DFT results

bare Pt(111) substrate, ordered monolayer of the thiol C12H10S (R-SH → RS* + ½ H2, R = biphenyl-4-yl), 3.75 molecules per nm², 1 per cell
functional: optB88-vdW on rev-vdW-DF2 geometries
remark: not checked against measurements
energy change per molecule on reaction of the gas with the uncoated surface (negative if energy is released): -2.28 eV

bare Ir(111), ordered monolayer of the thiol C18H38S (R-SH → RS* + ½ H2, R = octadecyl), 3.93 molecules per nm², 1 per cell
functional: BEEF-vdW on rev-vdW-DF2 geometries
remark: not checked against measurements; a thicker slab probably binds a little more strongly
energy change per molecule on reaction of the gas with the uncoated surface (negative if energy is released): -2.51 eV